Relaxed structures from a DFT study of the reaction O-SnMe(NMe2)2* + NH3 → O-SnMe(NH2)(NMe2)* + HNMe2 (co-reactant's ligand exchange; following O-H* + SnMe(NMe2)3 → O-SnMe(NMe2)2* + HNMe2; the grafted Sn is bonded to one O of the surface) on α-cristobalite SiO2(101) with 4.9 single silanols per nm²

They can include metastable forms, forms that only their symmetry keeps from distorting, and reference structures, such as a clean host or a free molecule. Many lattices were held, and may come from another functional. Learned potentials proposed many of the starting structures, and made any amorphous part.

A slab (5 C, 30 H, 2 N, 64 O, 32 Si and 1 Sn atoms), relaxed in r2SCAN+rVV10 with the first 40 atoms held:
134
Lattice="12.8567 0 0 -2.0524 12.6918 0 0 0 25" pbc="T T F"
H 7.08 2.814 6
H 3.353 5.987 6
H -0.375 9.16 6
H 8.755 12.333 6
H 1.73 0.184 6.474
H 10.859 3.357 6.474
H 7.132 6.53 6.474
H 3.405 9.703 6.474
O 5.86 1.102 7.332
O 2.133 4.275 7.332
O 11.262 7.448 7.332
O 7.535 10.621 7.332
Si 6.589 2.542 7.355
Si 2.862 5.715 7.355
Si -0.866 8.888 7.355
Si 8.264 12.061 7.355
Si 2.254 0.295 7.843
O 9.267 0.518 7.774
Si 11.383 3.467 7.843
O 5.539 3.691 7.774
Si 7.656 6.64 7.843
O 1.812 6.864 7.774
Si 3.929 9.813 7.843
O 10.941 10.037 7.774
O 0 2.816 7.898
O 9.129 5.989 7.898
O 5.402 9.162 7.898
O 1.675 12.335 7.898
Si 5.232 0.017 8.345
O 2.383 1.84 8.29
Si 1.505 3.19 8.345
O 11.512 5.013 8.29
Si 10.634 6.363 8.345
O 7.785 8.186 8.29
Si 6.907 9.536 8.345
O 4.058 11.358 8.29
O 7.806 2.577 8.414
O 4.078 5.75 8.414
O 0.351 8.923 8.414
O 9.481 12.096 8.414
Si 10.776 11.239 8.846
Si 9.109 1.721 8.854
O 10.409 2.679 8.864
Si 5.376 4.89 8.86
O 6.681 5.845 8.866
Si 1.65 8.066 8.854
O 2.956 9.018 8.866
O -0.774 12.188 8.868
O 5.234 0.646 9.839
O 1.519 3.859 9.805
O 10.675 7.005 9.822
O 6.948 10.163 9.827
O 10.52 10.661 10.332
O 8.955 1.152 10.36
O 5.178 4.327 10.365
O 1.448 7.496 10.354
O 0.154 2.123 11.224
O 9.212 5.315 11.2
O 5.491 8.479 11.228
O 1.769 11.646 11.238
Si 4.605 0.374 11.307
Si 0.885 3.573 11.251
Si 9.995 6.732 11.251
Si 6.275 9.9 11.264
O -0.178 4.74 11.608
O 8.963 7.927 11.588
O 5.261 11.108 11.589
O 3.591 1.569 11.707
Si 11.049 10.827 11.848
Si 9.429 1.364 11.897
Si 5.652 4.512 11.907
Si 1.918 7.693 11.892
O -0.344 10.173 11.988
O 7.139 3.921 12.125
O 3.395 7.086 12.122
O 10.911 0.781 12.168
O 9.521 2.929 12.291
O 2.071 3.642 12.333
O 5.762 6.077 12.309
O 2.02 9.245 12.316
O -1.664 12.38 12.276
O 5.792 0.367 12.411
Si 12.475 1.108 12.377
Si 8.681 4.304 12.359
O 11.143 6.743 12.393
Si 4.938 7.463 12.372
O 7.431 9.907 12.398
Si 1.172 10.627 12.356
Si -0.392 5.876 12.743
Si 8.749 9.04 12.745
O 8.378 0.565 12.825
Si 3.332 2.735 12.812
O 0.876 6.875 12.831
O 10.022 10.039 12.83
Si 5.082 12.223 12.756
O 4.637 3.703 12.872
O -0.085 1.796 13.829
O 8.901 5.04 13.805
O 5.124 8.19 13.826
O 1.288 11.355 13.77
H 0.866 1.912 14.039
H 9.805 4.992 14.15
O 2.823 2.166 14.227
O -0.734 5.166 14.173
H 8.678 7.363 14.219
H 6.029 8.213 14.167
O 8.451 8.302 14.167
H 4.786 10.538 14.174
O 4.969 11.486 14.198
H -0.376 4.281 14.314
H 3.185 1.446 14.877
H 10.838 10.668 15.144
H 2.786 8.929 15.179
H -1.921 12.437 15.318
H 3.335 12.652 15.439
H 0.489 8.013 15.629
Sn 0.539 11.374 15.603
C -1.582 11.482 15.722
N 3.46 0.489 16.113
C 2.713 9.417 16.164
H 3.35 10.306 16.152
C 4.917 0.481 16.274
H 5.286 1.515 16.281
N 1.346 9.765 16.534
C 0.496 8.58 16.576
H -0.536 8.849 16.822
H 10.975 11.392 16.767
H 3.127 8.721 16.906
H 1.721 1.212 17.07
H 5.235 0.005 17.213
C 2.805 1.193 17.218
H 3.153 2.233 17.244
H 0.853 7.9 17.36
H 3.019 0.742 18.197

A slab (5 C, 30 H, 2 N, 64 O, 32 Si and 1 Sn atoms), relaxed in r2SCAN+rVV10 with the first 40 atoms held:
134
Lattice="12.8567 0 0 -2.0524 12.6918 0 0 0 25" pbc="T T F"
H 7.08 2.814 6
H 3.353 5.987 6
H -0.375 9.16 6
H 8.755 12.333 6
H 1.73 0.184 6.474
H 10.859 3.357 6.474
H 7.132 6.53 6.474
H 3.405 9.703 6.474
O 5.86 1.102 7.332
O 2.133 4.275 7.332
O 11.262 7.448 7.332
O 7.535 10.621 7.332
Si 6.589 2.542 7.355
Si 2.862 5.715 7.355
Si -0.866 8.888 7.355
Si 8.264 12.061 7.355
Si 2.254 0.295 7.843
O 9.267 0.518 7.774
Si 11.383 3.467 7.843
O 5.539 3.691 7.774
Si 7.656 6.64 7.843
O 1.812 6.864 7.774
Si 3.929 9.813 7.843
O 10.941 10.037 7.774
O 0 2.816 7.898
O 9.129 5.989 7.898
O 5.402 9.162 7.898
O 1.675 12.335 7.898
Si 5.232 0.017 8.345
O 2.383 1.84 8.29
Si 1.505 3.19 8.345
O 11.512 5.013 8.29
Si 10.634 6.363 8.345
O 7.785 8.186 8.29
Si 6.907 9.536 8.345
O 4.058 11.358 8.29
O 7.806 2.577 8.414
O 4.078 5.75 8.414
O 0.351 8.923 8.414
O 9.481 12.096 8.414
Si 9.107 1.721 8.849
Si 10.775 11.239 8.848
O 10.408 2.678 8.863
Si 5.379 4.89 8.853
O 6.679 5.848 8.865
Si 1.651 8.068 8.86
O 2.957 9.019 8.866
O -0.772 12.187 8.868
O 5.282 0.653 9.819
O 1.542 3.808 9.838
O 10.661 7.011 9.821
O 6.907 10.156 9.834
O 8.932 1.147 10.347
O 5.192 4.299 10.346
O 10.518 10.675 10.34
O 1.451 7.545 10.38
O 0.064 2.142 11.237
O 9.159 5.361 11.207
O 1.756 11.686 11.232
Si 4.594 0.416 11.25
Si 0.876 3.546 11.281
Si 9.972 6.763 11.252
O 5.453 8.553 11.337
Si 6.252 9.962 11.295
O 3.565 1.628 11.527
O -0.128 4.771 11.609
O 8.966 7.977 11.592
O 5.27 11.205 11.6
Si 9.398 1.388 11.878
Si 5.646 4.519 11.885
Si 1.904 7.733 11.927
Si 11.039 10.853 11.859
O -0.342 10.221 11.984
O 10.855 0.75 12.156
O 9.534 2.961 12.229
O 7.125 3.923 12.156
O 5.739 6.088 12.243
O 3.371 7.111 12.161
O -1.674 12.413 12.276
O 5.734 0.456 12.393
Si 12.408 1.107 12.381
O 2.003 3.509 12.443
Si 8.672 4.32 12.357
O 11.127 6.741 12.384
Si 4.92 7.471 12.428
O 2.003 9.287 12.381
O 7.439 9.98 12.397
Si 1.166 10.667 12.352
Si -0.398 5.895 12.743
Si 8.738 9.089 12.75
O 8.319 0.665 12.831
Si 3.361 2.671 12.761
O 4.604 3.716 12.83
O 0.848 6.919 12.85
O 10.025 10.069 12.845
Si 5.026 12.308 12.767
O -0.214 1.787 13.849
O 8.912 5.011 13.819
O 1.281 11.387 13.813
O 5.096 8.043 13.936
H 1.007 12.317 13.856
O 3.134 1.84 14.126
H 9.829 4.993 14.133
H 0.699 1.756 14.171
O -0.755 5.162 14.158
H 5.991 8.282 14.208
O 8.401 8.354 14.164
O 4.84 11.595 14.178
H -0.411 4.269 14.284
H 8.677 7.433 14.257
H 6.568 1.94 14.562
H 3.941 1.468 14.704
H 5.552 3.087 15.437
C 6.044 2.11 15.506
H 2.796 9.472 15.557
H 8.627 0.478 15.697
N 5.02 1.069 15.72
Sn 3.866 11.861 15.867
H 7.257 11.632 16.236
H 6.775 2.146 16.325
C 2.614 10.212 16.339
H 1.568 10.51 16.317
C 6.694 12.52 16.567
H 3.806 2.308 16.917
C 4.308 1.336 16.983
H 3.54 0.574 17.151
N 5.404 12.189 17.158
H 9.367 0.361 17.302
H 2.888 9.806 17.312
H 4.985 1.36 17.849
H 6.051 10.344 18.043
C 5.55 11.295 18.293
H 4.576 11.06 18.734
H 6.15 11.78 19.076

A slab (5 C, 30 H, 2 N, 64 O, 32 Si and 1 Sn atoms), relaxed in r2SCAN+rVV10 with the first 40 atoms held:
134
Lattice="12.8567 0 0 -2.0524 12.6918 0 0 0 25" pbc="T T F"
H 7.08 2.814 6
H 3.353 5.987 6
H -0.375 9.16 6
H 8.755 12.333 6
H 1.73 0.184 6.474
H 10.859 3.357 6.474
H 7.132 6.53 6.474
H 3.405 9.703 6.474
O 5.86 1.102 7.332
O 2.133 4.275 7.332
O 11.262 7.448 7.332
O 7.535 10.621 7.332
Si 6.589 2.542 7.355
Si 2.862 5.715 7.355
Si -0.866 8.888 7.355
Si 8.264 12.061 7.355
Si 2.254 0.295 7.843
O 9.267 0.518 7.774
Si 11.383 3.467 7.843
O 5.539 3.691 7.774
Si 7.656 6.64 7.843
O 1.812 6.864 7.774
Si 3.929 9.813 7.843
O 10.941 10.037 7.774
O 0 2.816 7.898
O 9.129 5.989 7.898
O 5.402 9.162 7.898
O 1.675 12.335 7.898
Si 5.232 0.017 8.345
O 2.383 1.84 8.29
Si 1.505 3.19 8.345
O 11.512 5.013 8.29
Si 10.634 6.363 8.345
O 7.785 8.186 8.29
Si 6.907 9.536 8.345
O 4.058 11.358 8.29
O 7.806 2.577 8.414
O 4.078 5.75 8.414
O 0.351 8.923 8.414
O 9.481 12.096 8.414
Si 9.108 1.721 8.849
Si 10.775 11.239 8.848
O 10.408 2.678 8.863
Si 5.378 4.89 8.854
O 6.68 5.848 8.865
Si 1.651 8.068 8.86
O 2.957 9.019 8.866
O -0.772 12.187 8.868
O 5.284 0.651 9.821
O 1.541 3.814 9.834
O 10.662 7.008 9.822
O 6.903 10.155 9.836
O 8.936 1.148 10.349
O 5.191 4.301 10.347
O 10.519 10.675 10.339
O 1.447 7.545 10.378
O 0.066 2.141 11.226
O 9.155 5.363 11.21
O 1.758 11.683 11.232
Si 4.595 0.413 11.251
Si 0.871 3.55 11.273
Si 9.971 6.762 11.253
O 5.457 8.548 11.342
Si 6.253 9.959 11.299
O 3.565 1.626 11.526
O -0.137 4.77 11.603
O 8.968 7.979 11.589
O 5.269 11.198 11.614
Si 9.401 1.39 11.88
Si 5.643 4.517 11.888
Si 1.902 7.728 11.925
Si 11.04 10.854 11.858
O -0.341 10.221 11.985
O 10.86 0.757 12.163
O 9.533 2.963 12.232
O 7.122 3.92 12.157
O 3.369 7.104 12.152
O 5.737 6.085 12.251
O -1.671 12.414 12.272
O 5.733 0.451 12.397
Si 12.415 1.111 12.377
O 2.002 3.518 12.431
Si 8.669 4.32 12.359
O 11.124 6.739 12.388
Si 4.915 7.467 12.43
O 2.003 9.282 12.381
O 7.441 9.977 12.4
Si 1.168 10.663 12.35
Si -0.401 5.89 12.743
O 8.323 0.663 12.831
Si 3.353 2.673 12.755
O 4.601 3.711 12.832
O 0.847 6.912 12.847
Si 8.742 9.088 12.752
O 10.026 10.072 12.845
Si 5.028 12.309 12.773
O -0.19 1.797 13.839
O 8.906 5.01 13.822
O 1.285 11.385 13.812
O 5.073 8.04 13.938
H 0.998 12.311 13.853
O 3.106 1.845 14.118
H 9.822 4.989 14.138
H 0.727 1.767 14.152
O -0.751 5.153 14.156
H 8.677 7.423 14.249
H 5.958 8.297 14.224
O 8.416 8.349 14.165
O 4.849 11.609 14.193
H -0.412 4.256 14.273
H 6.552 1.942 14.618
H 3.911 1.468 14.702
C 5.991 2.114 15.54
H 5.502 3.091 15.451
H 2.865 9.429 15.595
H 6.77 12.565 15.617
N 4.966 1.07 15.721
Sn 3.841 11.86 15.858
C 2.623 10.192 16.337
H 1.57 10.449 16.266
H 6.695 2.157 16.381
C 6.652 12.647 16.7
H 3.705 2.279 16.903
H 8.781 1.021 16.975
C 4.226 1.316 16.97
H 3.471 0.538 17.121
N 5.404 12.044 17.127
H 7.501 12.127 17.168
H 2.88 9.835 17.335
H 4.881 1.351 17.852
C 5.184 12.15 18.551
H 4.24 11.674 18.84
H 7.209 0.502 18.912
H 5.988 11.641 19.104

A slab (5 C, 30 H, 2 N, 64 O, 32 Si and 1 Sn atoms), relaxed in r2SCAN+rVV10 with the first 40 atoms held:
134
Lattice="12.8567 0 0 -2.0524 12.6918 0 0 0 25" pbc="T T F"
H 7.08 2.814 6
H 3.353 5.987 6
H -0.375 9.16 6
H 8.755 12.333 6
H 1.73 0.184 6.474
H 10.859 3.357 6.474
H 7.132 6.53 6.474
H 3.405 9.703 6.474
O 5.86 1.102 7.332
O 2.133 4.275 7.332
O 11.262 7.448 7.332
O 7.535 10.621 7.332
Si 6.589 2.542 7.355
Si 2.862 5.715 7.355
Si -0.866 8.888 7.355
Si 8.264 12.061 7.355
Si 2.254 0.294 7.843
O 9.266 0.518 7.774
Si 11.383 3.467 7.843
O 5.539 3.691 7.774
Si 7.656 6.64 7.843
O 1.812 6.864 7.774
Si 3.929 9.813 7.843
O 10.942 10.037 7.774
O 0 2.816 7.898
O 9.129 5.989 7.898
O 5.402 9.162 7.898
O 1.675 12.335 7.898
Si 5.232 0.017 8.345
O 2.383 1.84 8.29
Si 1.505 3.19 8.345
O 11.512 5.013 8.29
Si 10.634 6.363 8.345
O 7.785 8.186 8.29
Si 6.907 9.536 8.345
O 4.058 11.358 8.29
O 7.806 2.577 8.414
O 4.078 5.75 8.414
O 0.351 8.923 8.414
O 9.48 12.096 8.414
Si 10.775 11.238 8.849
Si 9.109 1.72 8.854
O 10.409 2.679 8.865
Si 5.377 4.889 8.853
O 6.68 5.847 8.867
Si 1.653 8.067 8.854
O 2.956 9.02 8.867
O -0.774 12.188 8.869
O 5.245 0.65 9.836
O 1.523 3.854 9.808
O 10.676 7.007 9.823
O 6.923 10.171 9.828
O 5.181 4.29 10.343
O 10.518 10.665 10.337
O 8.953 1.153 10.358
O 1.47 7.501 10.361
O 0.129 2.14 11.232
Si 0.874 3.58 11.25
O 9.203 5.334 11.208
O 1.752 11.662 11.216
Si 4.597 0.384 11.295
Si 9.993 6.748 11.253
O 5.48 8.511 11.26
Si 6.264 9.931 11.278
O -0.172 4.765 11.594
O 8.972 7.95 11.588
O 5.256 11.138 11.623
O 3.582 1.587 11.676
Si 9.423 1.37 11.895
Si 5.663 4.502 11.876
Si 1.93 7.706 11.901
Si 11.048 10.84 11.854
O -0.343 10.185 11.982
O 7.143 3.906 12.119
O 10.899 0.776 12.173
O 5.775 6.072 12.225
O 3.402 7.102 12.169
O 9.535 2.94 12.276
O 2.055 3.645 12.343
O 2.019 9.263 12.322
Si 1.169 10.645 12.341
O -1.663 12.396 12.265
O 5.757 0.371 12.424
Si 12.461 1.112 12.382
Si 8.683 4.306 12.355
O 11.141 6.752 12.397
Si 4.961 7.456 12.382
O 7.44 9.938 12.391
Si -0.389 5.89 12.739
Si 8.751 9.065 12.743
O 8.36 0.598 12.827
Si 3.335 2.751 12.783
O 0.876 6.896 12.835
O 10.028 10.056 12.843
Si 5.064 12.251 12.791
O 4.638 3.718 12.853
O 1.265 11.399 13.746
O -0.105 1.798 13.836
O 8.893 5.028 13.81
O 5.205 8.076 13.865
H 0.84 1.863 14.07
H 9.802 4.993 14.145
H 6.123 8.269 14.105
O 2.868 2.167 14.212
O -0.718 5.162 14.164
H 8.653 7.379 14.206
O 8.427 8.317 14.157
H -0.389 4.261 14.271
O 4.984 11.602 14.262
H 4.311 10.936 14.541
H 3.371 1.512 14.795
H 2.029 8.609 14.873
H 5.98 0.629 15.397
H 3.582 8.1 15.528
C 2.712 8.735 15.717
Sn 1.52 11.38 15.689
N 3.148 10.135 15.82
H 5.382 2.218 15.914
H -1.132 11.436 16.024
N 3.981 0.664 16.088
C 5.365 1.143 16.137
H -0.568 9.756 16.152
C -0.377 10.783 16.465
H 2.21 8.379 16.632
H 4.94 9.687 16.799
C 4.052 10.31 16.957
H 4.386 11.347 17.022
H 2.141 0.927 17.098
H 5.819 1.001 17.128
H 3.187 2.349 17.052
C 3.182 1.258 17.161
H -0.412 10.852 17.552
H 3.606 10.014 17.92
H 3.568 1.017 18.162

A slab (5 C, 33 H, 3 N, 64 O, 32 Si and 1 Sn atoms), relaxed in r2SCAN+rVV10 with the first 40 atoms held:
138
Lattice="12.8567 0 0 -2.0524 12.6918 0 0 0 25" pbc="T T F"
H 7.08 2.814 6
H 3.353 5.987 6
H -0.375 9.16 6
H 8.755 12.333 6
H 1.73 0.184 6.474
H 10.859 3.357 6.474
H 7.132 6.53 6.474
H 3.405 9.703 6.474
O 5.86 1.102 7.332
O 2.133 4.275 7.332
O 11.262 7.448 7.332
O 7.535 10.621 7.332
Si 6.589 2.542 7.355
Si 2.862 5.715 7.355
Si -0.866 8.888 7.355
Si 8.264 12.061 7.355
Si 2.254 0.294 7.843
O 9.266 0.518 7.774
Si 11.383 3.467 7.843
O 5.539 3.691 7.774
Si 7.656 6.64 7.843
O 1.812 6.864 7.774
Si 3.929 9.813 7.843
O 10.942 10.037 7.774
O 0 2.816 7.898
O 9.129 5.989 7.898
O 5.402 9.162 7.898
O 1.675 12.335 7.898
Si 5.232 0.017 8.345
O 2.383 1.84 8.29
Si 1.505 3.19 8.345
O 11.512 5.013 8.29
Si 10.634 6.363 8.345
O 7.785 8.186 8.29
Si 6.907 9.536 8.345
O 4.058 11.358 8.29
O 7.806 2.577 8.414
O 4.078 5.75 8.414
O 0.351 8.923 8.414
O 9.48 12.096 8.414
Si 9.106 1.721 8.848
Si 5.38 4.891 8.846
Si 10.775 11.239 8.848
O 10.409 2.675 8.866
O 6.68 5.85 8.865
Si 1.653 8.065 8.858
O 2.953 9.022 8.866
O -0.773 12.188 8.87
O 5.226 0.61 9.85
O 1.563 3.832 9.823
O 10.684 7.01 9.821
O 6.907 10.196 9.821
O 8.905 1.152 10.344
O 5.209 4.271 10.326
O 10.516 10.675 10.34
O 1.484 7.486 10.361
O 0.129 2.124 11.187
O 9.225 5.335 11.209
O 5.463 8.551 11.242
Si 4.611 0.399 11.33
Si 0.901 3.549 11.261
Si 10.019 6.746 11.259
Si 6.261 9.961 11.281
O 1.766 11.684 11.401
O -0.143 4.738 11.594
O 9.003 7.95 11.602
O 3.6 1.623 11.657
O 5.266 11.163 11.68
Si 5.705 4.527 11.844
Si 9.424 1.363 11.861
Si 1.955 7.683 11.901
Si 11.061 10.837 11.852
O 10.897 0.728 12.047
O -0.338 10.174 11.968
O 7.172 3.906 12.12
O 5.839 6.104 12.137
O 9.575 2.93 12.239
O 3.436 7.089 12.162
Si 12.438 1.095 12.316
Si 8.718 4.293 12.348
O 2.027 9.237 12.322
O -1.649 12.397 12.278
O 5.797 0.458 12.427
O 2.035 3.564 12.413
O 11.177 6.738 12.392
Si 4.994 7.463 12.352
O 7.454 9.943 12.376
Si 1.155 10.599 12.446
Si -0.36 5.865 12.737
Si 8.76 9.075 12.741
O 8.394 0.619 12.845
Si 3.401 2.768 12.788
O 4.647 3.8 12.822
O 0.913 6.857 12.836
Si 5.073 12.297 12.832
O 10.035 10.068 12.85
O -0.214 1.837 13.764
O 8.943 4.988 13.813
O 5.282 8.042 13.841
O 1.131 11.169 13.932
H 9.859 4.966 14.129
H 6.209 8.203 14.072
H -0.385 4.213 14.228
O -0.7 5.124 14.153
H 8.697 7.417 14.24
O 8.415 8.337 14.157
H 0.536 1.513 14.283
O 3.298 2.155 14.278
O 4.913 11.728 14.318
H 2.642 1.442 14.605
H 2.209 8.841 14.748
H 4.22 11.018 14.705
H -1.339 11.651 14.813
H 4.607 1.343 15.222
H 5.875 0.238 15.31
H 3.741 8.313 15.441
C 2.874 8.956 15.605
H 12.715 0.253 15.669
N 1.986 0.382 15.72
N 3.3 10.356 15.735
C -1.314 12.291 15.696
N 5.035 0.597 15.796
Sn 1.529 11.576 15.83
H 2.35 8.602 16.506
H -1.431 11.66 16.589
H 5.315 0.989 16.688
H 1.104 1.945 16.838
H 5.059 9.843 16.766
C 1.966 1.265 16.889
H 2.863 1.889 16.916
C 4.17 10.472 16.905
H 4.526 11.499 17.031
H 0.054 9.745 17.205
C 0.698 10.549 17.565
H 1.884 0.723 17.845
H 3.685 10.151 17.84
H 1.509 10.116 18.149
H 0.111 11.223 18.187

A slab (5 C, 33 H, 3 N, 64 O, 32 Si and 1 Sn atoms), relaxed in r2SCAN+rVV10 with the first 40 atoms held:
138
Lattice="12.8567 0 0 -2.0524 12.6918 0 0 0 25" pbc="T T F"
H 7.08 2.814 6
H 3.353 5.987 6
H -0.375 9.16 6
H 8.755 12.333 6
H 1.73 0.184 6.474
H 10.859 3.357 6.474
H 7.132 6.53 6.474
H 3.405 9.703 6.474
O 5.86 1.102 7.332
O 2.133 4.275 7.332
O 11.262 7.448 7.332
O 7.535 10.621 7.332
Si 6.589 2.542 7.355
Si 2.862 5.715 7.355
Si -0.866 8.888 7.355
Si 8.264 12.061 7.355
Si 2.254 0.294 7.843
O 9.266 0.518 7.774
Si 11.383 3.467 7.843
O 5.539 3.691 7.774
Si 7.656 6.64 7.843
O 1.812 6.864 7.774
Si 3.929 9.813 7.843
O 10.942 10.037 7.774
O 0 2.816 7.898
O 9.129 5.989 7.898
O 5.402 9.162 7.898
O 1.675 12.335 7.898
Si 5.232 0.017 8.345
O 2.383 1.84 8.29
Si 1.505 3.19 8.345
O 11.512 5.013 8.29
Si 10.634 6.363 8.345
O 7.785 8.186 8.29
Si 6.907 9.536 8.345
O 4.058 11.358 8.29
O 7.806 2.577 8.414
O 4.078 5.75 8.414
O 0.351 8.923 8.414
O 9.48 12.096 8.414
Si 5.38 4.892 8.85
Si 10.774 11.238 8.846
Si 9.108 1.721 8.851
O 10.409 2.677 8.865
O 6.68 5.851 8.865
Si 1.651 8.066 8.854
O 2.955 9.019 8.867
O -0.773 12.186 8.871
O 5.223 0.622 9.84
O 1.562 3.825 9.827
O 10.69 7.012 9.82
O 6.914 10.176 9.83
O 5.208 4.303 10.343
O 10.503 10.657 10.327
O 8.931 1.154 10.352
O 1.46 7.495 10.355
O 0.155 2.112 11.22
O 9.237 5.32 11.193
Si 4.622 0.408 11.325
Si 0.92 3.539 11.275
Si 10.023 6.734 11.254
O 5.477 8.548 11.292
Si 6.285 9.955 11.298
O 1.809 11.674 11.402
O -0.132 4.723 11.608
O 8.997 7.927 11.604
O 3.594 1.612 11.659
O 5.305 11.17 11.686
Si 11.078 10.806 11.828
Si 9.458 1.365 11.87
Si 5.707 4.532 11.867
Si 1.945 7.677 11.889
O -0.313 10.145 11.893
O 10.929 0.733 12.073
O 7.18 3.916 12.115
O 3.419 7.056 12.114
O 5.829 6.105 12.21
Si 12.481 1.068 12.344
O 9.589 2.933 12.252
Si 8.727 4.293 12.344
O 2.049 9.225 12.337
O -1.625 12.359 12.259
O 5.836 0.504 12.385
O 2.062 3.573 12.419
O 11.176 6.721 12.393
Si 4.959 7.456 12.372
O 7.478 9.931 12.394
Si 1.159 10.586 12.419
Si -0.358 5.856 12.74
Si 3.412 2.753 12.802
O 4.663 3.778 12.837
O 0.907 6.86 12.834
Si 8.783 9.05 12.751
O 10.072 10.029 12.839
Si 5.086 12.324 12.809
O 8.428 0.615 12.853
O -0.114 1.757 13.8
O 8.948 5.007 13.801
O 5.112 8.055 13.881
O 1.082 11.142 13.904
H 9.859 4.972 14.129
H 6.007 8.308 14.144
O -0.686 5.135 14.17
H 8.677 7.375 14.219
O 8.466 8.317 14.172
O 4.828 11.656 14.25
H 0.581 1.331 14.342
O 3.309 2.119 14.284
H -0.328 4.244 14.279
H 2.619 1.447 14.528
H 3.389 9.971 14.68
H 1.392 8.565 14.839
H -1.526 11.467 14.86
H 4.202 12.167 14.857
H 2.919 7.711 15.155
H 4.775 1.061 15.417
C 2.246 8.495 15.513
N 2.943 9.792 15.583
H 12.489 0.079 15.655
N 1.754 0.295 15.674
C -1.514 12.154 15.71
N 5.055 0.172 15.837
Sn 1.376 11.596 15.807
H 4.689 8.899 16.388
H 1.891 8.226 16.509
H 4.605 10.665 16.535
C 4.022 9.746 16.581
H -1.595 11.566 16.637
H 5.392 0.374 16.774
C 1.731 1.212 16.818
H 2.631 1.833 16.824
H 0.864 1.884 16.752
H 0.028 9.716 17.238
H 3.593 9.629 17.579
C 0.68 10.532 17.551
H 1.654 0.694 17.79
H 1.527 10.123 18.1
H 0.119 11.208 18.195

A slab (5 C, 33 H, 3 N, 64 O, 32 Si and 1 Sn atoms), relaxed in r2SCAN+rVV10 with the first 40 atoms held:
138
Lattice="12.8567 0 0 -2.0524 12.6918 0 0 0 25" pbc="T T F"
H 7.08 2.814 6
H 3.353 5.987 6
H -0.375 9.16 6
H 8.755 12.333 6
H 1.73 0.184 6.474
H 10.859 3.357 6.474
H 7.132 6.53 6.474
H 3.405 9.703 6.474
O 5.86 1.102 7.332
O 2.133 4.275 7.332
O 11.262 7.448 7.332
O 7.535 10.621 7.332
Si 6.589 2.542 7.355
Si 2.862 5.715 7.355
Si -0.866 8.888 7.355
Si 8.264 12.061 7.355
Si 2.254 0.294 7.843
O 9.266 0.518 7.774
Si 11.383 3.467 7.843
O 5.539 3.691 7.774
Si 7.656 6.64 7.843
O 1.812 6.864 7.774
Si 3.929 9.813 7.843
O 10.942 10.037 7.774
O 0 2.816 7.898
O 9.129 5.989 7.898
O 5.402 9.162 7.898
O 1.675 12.335 7.898
Si 5.232 0.017 8.345
O 2.383 1.84 8.29
Si 1.505 3.19 8.345
O 11.512 5.013 8.29
Si 10.634 6.363 8.345
O 7.785 8.186 8.29
Si 6.907 9.536 8.345
O 4.058 11.358 8.29
O 7.806 2.577 8.414
O 4.078 5.75 8.414
O 0.351 8.923 8.414
O 9.48 12.096 8.414
Si 10.776 11.239 8.847
Si 9.111 1.721 8.855
O 10.409 2.68 8.865
Si 5.378 4.892 8.856
O 6.681 5.848 8.864
Si 1.65 8.064 8.851
O 2.953 9.021 8.867
O -0.772 12.187 8.869
O 1.536 3.858 9.806
O 10.677 7.014 9.819
O 6.929 10.185 9.822
O 5.213 0.605 9.852
O 1.456 7.469 10.342
O 10.519 10.669 10.335
O 8.963 1.159 10.365
O 5.195 4.327 10.36
O 0.171 2.131 11.224
O 9.201 5.344 11.2
Si 9.996 6.753 11.249
O 5.448 8.54 11.222
Si 4.605 0.442 11.343
Si 0.893 3.583 11.251
Si 6.258 9.944 11.264
O 1.743 11.736 11.457
O -0.182 4.749 11.583
O 8.979 7.958 11.585
O 5.262 11.162 11.62
O 3.631 1.688 11.66
Si 9.456 1.389 11.895
Si 5.673 4.555 11.893
Si 1.93 7.679 11.875
Si 11.054 10.841 11.85
O -0.346 10.166 11.979
O 7.147 3.939 12.138
O 3.406 7.074 12.124
O 10.934 0.803 12.165
O 5.812 6.131 12.241
O 9.542 2.958 12.273
O 2.032 9.238 12.266
O -1.641 12.392 12.271
O 5.827 0.481 12.407
Si 12.501 1.118 12.384
O 2.052 3.677 12.362
Si 8.691 4.324 12.36
O 11.149 6.748 12.388
Si 4.945 7.487 12.353
O 7.421 9.929 12.389
Si 1.155 10.595 12.447
Si -0.386 5.874 12.728
Si 8.744 9.071 12.739
O 8.414 0.601 12.843
Si 3.352 2.809 12.812
O 0.88 6.879 12.824
O 10.012 10.074 12.833
Si 5.09 12.3 12.764
O 4.632 3.811 12.876
O -0.063 1.811 13.832
O 8.922 5.051 13.808
O 5.142 8.182 13.819
O 1.196 11.065 13.979
H 0.878 1.856 14.09
H 9.828 4.998 14.147
H 6.055 8.225 14.14
H -0.999 8.537 14.063
O 2.943 2.163 14.22
O -0.712 5.159 14.16
H 8.683 7.395 14.217
O 8.428 8.326 14.156
H 4.687 10.679 14.248
O 4.902 11.619 14.229
H -0.368 4.264 14.283
H 3.631 1.596 14.775
H 5.214 0.171 15.04
C -0.96 8.699 15.138
H 3.233 7.261 15.349
H -0.546 12.64 15.397
H 10.979 9.194 15.457
N 4.602 0.741 15.621
Sn 0.71 9.948 15.585
H 1.507 7.06 15.684
H -0.846 7.746 15.657
C 2.433 7.499 16.065
H 4.354 9.377 16.084
H 4.034 0.089 16.177
H 5.195 1.273 16.249
N 2.292 8.929 16.259
C -0.561 12.468 16.477
C 3.493 9.575 16.741
H 3.358 10.658 16.806
H -1.566 12.115 16.763
N 0.504 11.541 16.851
H 1.648 0.749 16.965
H 2.674 6.998 17.016
H 3.764 9.209 17.745
C 0.503 11.259 18.278
H 1.29 10.542 18.527
H -0.458 10.857 18.643
H 0.698 12.184 18.839
